{"compound": "BHCl(ads) → BCl(ads) + H(ads) on the Rh(100) surface", "method": "RPBE//rev-vdW-DF2", "remark": "not checked against measurements", "surface reaction energy ΔE, each adsorbate in its own cell [eV]": -1.08}